- thortveitite-type In2Ge2O7: HSE06 hole Fermi surface complexity factor (HSE06) 2.9, smallest principal hole effective mass (HSE06) 1.81 m0, maximum effective mass of holes over all directions with the HSE06 hybrid functional 3.85 m0, min[E_VB1(k) − E_VB2(k)] for the top two valence bands near the VBM (HSE06) 0.04 eV, assured N_v*K* for holes (HSE06) 1.4, assured DOS mass m_d* for holes from HSE06 3.45 m0
- CoAsS (space group P2_13, cubic): HSE06 hole Fermi surface complexity factor (HSE06) 6.9, smallest principal hole effective mass (HSE06) 0.39 m0, maximum effective mass of holes over all directions with the HSE06 hybrid functional 0.39 m0, min[E_VB1(k) − E_VB2(k)] for the top two valence bands near the VBM (HSE06) 0.42 eV, assured N_v*K* for holes (HSE06) 6.9, assured DOS mass m_d* for holes from HSE06 1.39 m0
- indium tin selenide (In2SnSe4) (space group C2/m, monoclinic): HSE06 hole Fermi surface complexity factor (HSE06) 1.6, smallest principal hole effective mass (HSE06) 0.16 m0, maximum effective mass of holes over all directions with the HSE06 hybrid functional 1.50 m0, min[E_VB1(k) − E_VB2(k)] for the top two valence bands near the VBM (HSE06) 1.48 eV, assured N_v*K* for holes (HSE06) 1.6, assured DOS mass m_d* for holes from HSE06 0.37 m0
- ZrSeS2 (space group P21/m): HSE06 hole Fermi surface complexity factor (HSE06) 2.6, smallest principal hole effective mass (HSE06) 0.20 m0, maximum effective mass of holes over all directions with the HSE06 hybrid functional 5.64 m0, min[E_VB1(k) − E_VB2(k)] for the top two valence bands near the VBM (HSE06) 0.36 eV, assured N_v*K* for holes (HSE06) 2.6, assured DOS mass m_d* for holes from HSE06 0.91 m0
- potassium gallium antimonide (KGaSb4) (space group Pnma, orthorhombic): HSE06 hole Fermi surface complexity factor (HSE06) 1.2, smallest principal hole effective mass (HSE06) 0.21 m0, maximum effective mass of holes over all directions with the HSE06 hybrid functional 0.78 m0, min[E_VB1(k) − E_VB2(k)] for the top two valence bands near the VBM (HSE06) 0.08 eV, assured N_v*K* for holes (HSE06) 1.2, assured DOS mass m_d* for holes from HSE06 0.45 m0
- Zn3SbI3 (space group Pm, monoclinic), carriers: both: HSE06 hole Fermi surface complexity factor (HSE06) 2.1, assured N_v*K* for holes (HSE06) 2.1, min[E_VB1(k) − E_VB2(k)] for the top two valence bands near the VBM (HSE06) 0.52 eV, average effective mass of the heavier carrier (HSE06) 0.337 m0
- CuAlSeS (space group I2_12_12_1, orthorhombic): HSE06 hole Fermi surface complexity factor (HSE06) 1.1, smallest principal hole effective mass (HSE06) 0.91 m0, maximum effective mass of holes over all directions with the HSE06 hybrid functional 1.26 m0, min[E_VB1(k) − E_VB2(k)] for the top two valence bands near the VBM (HSE06) 0.05 eV, assured N_v*K* for holes (HSE06) 1.1, assured DOS mass m_d* for holes from HSE06 1.15 m0
- Rb3BP2 (space group C2/c): HSE06 hole Fermi surface complexity factor (HSE06) 1.4, smallest principal hole effective mass (HSE06) 2.11 m0, maximum effective mass of holes over all directions with the HSE06 hybrid functional 3.73 m0, min[E_VB1(k) − E_VB2(k)] for the top two valence bands near the VBM (HSE06) 0.03 eV, assured N_v*K* for holes (HSE06) 1.2, assured DOS mass m_d* for holes from HSE06 2.86 m0
- Ba4CaTi5O15 (space group P4/mmm): HSE06 hole Fermi surface complexity factor (HSE06) 1.9, smallest principal hole effective mass (HSE06) 1.80 m0, maximum effective mass of holes over all directions with the HSE06 hybrid functional 4.86 m0, min[E_VB1(k) − E_VB2(k)] for the top two valence bands near the VBM (HSE06) 0.01 eV, assured N_v*K* for holes (HSE06) 1.6, assured DOS mass m_d* for holes from HSE06 2.91 m0
- Cd3SbCl3 (space group Pm, monoclinic), carriers: both: HSE06 hole Fermi surface complexity factor (HSE06) 3.9, assured N_v*K* for holes (HSE06) 3.9, min[E_VB1(k) − E_VB2(k)] for the top two valence bands near the VBM (HSE06) 0.85 eV, average effective mass of the heavier carrier (HSE06) 0.356 m0
- LiBS2 (space group I-42d, tetragonal): HSE06 hole Fermi surface complexity factor (HSE06) 1.0, smallest principal hole effective mass (HSE06) 0.40 m0, maximum effective mass of holes over all directions with the HSE06 hybrid functional 0.62 m0, min[E_VB1(k) − E_VB2(k)] for the top two valence bands near the VBM (HSE06) 0.69 eV, assured N_v*K* for holes (HSE06) 1.0, assured DOS mass m_d* for holes from HSE06 0.51 m0
- chalcopyrite CdSnP2 (space group I-42d): HSE06 hole Fermi surface complexity factor (HSE06) 1.0, smallest principal hole effective mass (HSE06) 0.35 m0, maximum effective mass of holes over all directions with the HSE06 hybrid functional 0.51 m0, min[E_VB1(k) − E_VB2(k)] for the top two valence bands near the VBM (HSE06) 0.06 eV, assured N_v*K* for holes (HSE06) 1.0, assured DOS mass m_d* for holes from HSE06 0.44 m0
- cadmium zinc oxide (Cd2ZnO3) (space group Imm2, orthorhombic): HSE06 hole Fermi surface complexity factor (HSE06) 1.6, smallest principal hole effective mass (HSE06) 1.43 m0, maximum effective mass of holes over all directions with the HSE06 hybrid functional 2.01 m0, min[E_VB1(k) − E_VB2(k)] for the top two valence bands near the VBM (HSE06) 0.01 eV, assured N_v*K* for holes (HSE06) 1.6, assured DOS mass m_d* for holes from HSE06 2.32 m0
- mercury tin sulfide (HgSnS3) (space group P2_1/m, monoclinic): HSE06 hole Fermi surface complexity factor (HSE06) 6.2, smallest principal hole effective mass (HSE06) 0.17 m0, min[E_VB1(k) − E_VB2(k)] for the top two valence bands near the VBM (HSE06) 0.20 eV, assured N_v*K* for holes (HSE06) 5.4, assured DOS mass m_d* for holes from HSE06 1.25 m0
- ZnAl2Se4 (space group I-4): HSE06 hole Fermi surface complexity factor (HSE06) 1.8, smallest principal hole effective mass (HSE06) 1.07 m0, maximum effective mass of holes over all directions with the HSE06 hybrid functional 1.13 m0, min[E_VB1(k) − E_VB2(k)] for the top two valence bands near the VBM (HSE06) 0.01 eV, assured N_v*K* for holes (HSE06) 1.8, assured DOS mass m_d* for holes from HSE06 1.65 m0
- BiSbSe3 (space group Pnma, orthorhombic): HSE06 hole Fermi surface complexity factor (HSE06) 3.2, smallest principal hole effective mass (HSE06) 0.89 m0, maximum effective mass of holes over all directions with the HSE06 hybrid functional 1.90 m0, min[E_VB1(k) − E_VB2(k)] for the top two valence bands near the VBM (HSE06) 0.00 eV, assured N_v*K* for holes (HSE06) 3.2, assured DOS mass m_d* for holes from HSE06 2.79 m0
- barium zinc antimonide (Ba2ZnSb2) (space group Ibam, orthorhombic): HSE06 hole Fermi surface complexity factor (HSE06) 1.5, smallest principal hole effective mass (HSE06) 0.35 m0, maximum effective mass of holes over all directions with the HSE06 hybrid functional 0.60 m0, min[E_VB1(k) − E_VB2(k)] for the top two valence bands near the VBM (HSE06) 0.02 eV, assured N_v*K* for holes (HSE06) 1.5, assured DOS mass m_d* for holes from HSE06 0.62 m0
- AgOF (space group P-1): HSE06 (remark: without spin-orbit coupling) hole Fermi surface complexity factor (HSE06) 3.7, smallest principal hole effective mass (HSE06) 0.72 m0, min[E_VB1(k) − E_VB2(k)] for the top two valence bands near the VBM (HSE06) 0.01 eV, assured N_v*K* for holes (HSE06) 3.1, assured DOS mass m_d* for holes from HSE06 2.61 m0
- AgIn2AsSe2 (space group I-4m2, tetragonal): HSE06 hole Fermi surface complexity factor (HSE06) 0.7, smallest principal hole effective mass (HSE06) 0.51 m0, maximum effective mass of holes over all directions with the HSE06 hybrid functional 0.82 m0, min[E_VB1(k) − E_VB2(k)] for the top two valence bands near the VBM (HSE06) 0.09 eV, assured N_v*K* for holes (HSE06) 0.7, assured DOS mass m_d* for holes from HSE06 0.44 m0
- ordered In2Se0.5S2.5 (space group Pmmn, orthorhombic): HSE06 hole Fermi surface complexity factor (HSE06) 2.6, smallest principal hole effective mass (HSE06) 0.37 m0, maximum effective mass of holes over all directions with the HSE06 hybrid functional 3.99 m0, min[E_VB1(k) − E_VB2(k)] for the top two valence bands near the VBM (HSE06) 0.09 eV, assured N_v*K* for holes (HSE06) 2.6, assured DOS mass m_d* for holes from HSE06 1.69 m0
- K2SnAs2S6 (space group P-3, trigonal): HSE06 hole Fermi surface complexity factor (HSE06) 5.3, smallest principal hole effective mass (HSE06) 1.67 m0, maximum effective mass of holes over all directions with the HSE06 hybrid functional 6.87 m0, min[E_VB1(k) − E_VB2(k)] for the top two valence bands near the VBM (HSE06) 0.13 eV, assured N_v*K* for holes (HSE06) 5.3, assured DOS mass m_d* for holes from HSE06 6.76 m0
- cubic BAs (space group F-43m): HSE06 hole Fermi surface complexity factor (HSE06) 2.1, smallest principal hole effective mass (HSE06) 0.33 m0, maximum effective mass of holes over all directions with the HSE06 hybrid functional 0.33 m0, min[E_VB1(k) − E_VB2(k)] for the top two valence bands near the VBM (HSE06) 0.00 eV, assured N_v*K* for holes (HSE06) 2.1, assured DOS mass m_d* for holes from HSE06 0.55 m0
- magnesium beryllium phosphide (MgBe2P2) (space group P-3m1, trigonal): HSE06 hole Fermi surface complexity factor (HSE06) 1.1, smallest principal hole effective mass (HSE06) 0.54 m0, maximum effective mass of holes over all directions with the HSE06 hybrid functional 1.25 m0, min[E_VB1(k) − E_VB2(k)] for the top two valence bands near the VBM (HSE06) 0.04 eV, assured N_v*K* for holes (HSE06) 1.1, assured DOS mass m_d* for holes from HSE06 0.70 m0
- silver rhodium sulfide (AgRhS2) (space group R3m, rhombohedral): HSE06 hole Fermi surface complexity factor (HSE06) 4.3, smallest principal hole effective mass (HSE06) 0.82 m0, maximum effective mass of holes over all directions with the HSE06 hybrid functional 0.95 m0, min[E_VB1(k) − E_VB2(k)] for the top two valence bands near the VBM (HSE06) 0.18 eV, assured N_v*K* for holes (HSE06) 4.3, assured DOS mass m_d* for holes from HSE06 2.15 m0
- Ag2In2Se3S (space group C2, monoclinic): HSE06 hole Fermi surface complexity factor (HSE06) 1.0, smallest principal hole effective mass (HSE06) 0.32 m0, maximum effective mass of holes over all directions with the HSE06 hybrid functional 1.14 m0, min[E_VB1(k) − E_VB2(k)] for the top two valence bands near the VBM (HSE06) 0.08 eV, assured N_v*K* for holes (HSE06) 1.0, assured DOS mass m_d* for holes from HSE06 0.59 m0
- zinc aluminum telluride (ZnAl2Te4) (space group I-4, tetragonal): HSE06 hole Fermi surface complexity factor (HSE06) 1.4, smallest principal hole effective mass (HSE06) 0.65 m0, maximum effective mass of holes over all directions with the HSE06 hybrid functional 0.67 m0, min[E_VB1(k) − E_VB2(k)] for the top two valence bands near the VBM (HSE06) 0.02 eV, assured N_v*K* for holes (HSE06) 1.4, assured DOS mass m_d* for holes from HSE06 0.82 m0
- ordered HgTe0.8S0.2 (space group P3m1, trigonal): HSE06 hole Fermi surface complexity factor (HSE06) 1.1, smallest principal hole effective mass (HSE06) 0.24 m0, maximum effective mass of holes over all directions with the HSE06 hybrid functional 1.16 m0, min[E_VB1(k) − E_VB2(k)] for the top two valence bands near the VBM (HSE06) 0.02 eV, assured N_v*K* for holes (HSE06) 1.1, assured DOS mass m_d* for holes from HSE06 0.35 m0
- inverse perovskite Sr3GeO (space group Pnma, orthorhombic): HSE06 hole Fermi surface complexity factor (HSE06) 1.4, smallest principal hole effective mass (HSE06) 0.27 m0, maximum effective mass of holes over all directions with the HSE06 hybrid functional 0.34 m0, min[E_VB1(k) − E_VB2(k)] for the top two valence bands near the VBM (HSE06) 0.02 eV, assured N_v*K* for holes (HSE06) 1.4, assured DOS mass m_d* for holes from HSE06 0.38 m0
- tetragonal SrWO4: HSE06 hole Fermi surface complexity factor (HSE06) 1.0, smallest principal hole effective mass (HSE06) 2.80 m0, maximum effective mass of holes over all directions with the HSE06 hybrid functional 10.12 m0, min[E_VB1(k) − E_VB2(k)] for the top two valence bands near the VBM (HSE06) 0.03 eV, assured N_v*K* for holes (HSE06) 1.0, assured DOS mass m_d* for holes from HSE06 3.12 m0
- silver cadmium indium selenide (AgCdInSe3) (space group Cm, monoclinic): HSE06 hole Fermi surface complexity factor (HSE06) 3.4, smallest principal hole effective mass (HSE06) 0.21 m0, maximum effective mass of holes over all directions with the HSE06 hybrid functional 43.49 m0, min[E_VB1(k) − E_VB2(k)] for the top two valence bands near the VBM (HSE06) 0.26 eV, assured N_v*K* for holes (HSE06) 2.9, assured DOS mass m_d* for holes from HSE06 0.95 m0
- indium aluminum sulfide (InAlS3) (space group P6_1, hexagonal): HSE06 hole Fermi surface complexity factor (HSE06) 4.3, smallest principal hole effective mass (HSE06) 1.29 m0, maximum effective mass of holes over all directions with the HSE06 hybrid functional 5.76 m0, min[E_VB1(k) − E_VB2(k)] for the top two valence bands near the VBM (HSE06) 0.01 eV, assured N_v*K* for holes (HSE06) 4.3, assured DOS mass m_d* for holes from HSE06 7.04 m0
- calcium cadmium oxide (CaCd3O4) (space group Cmmm, orthorhombic): HSE06 hole Fermi surface complexity factor (HSE06) 5.0, smallest principal hole effective mass (HSE06) 0.45 m0, maximum effective mass of holes over all directions with the HSE06 hybrid functional 1.46 m0, min[E_VB1(k) − E_VB2(k)] for the top two valence bands near the VBM (HSE06) 0.10 eV, assured N_v*K* for holes (HSE06) 2.1, assured DOS mass m_d* for holes from HSE06 1.34 m0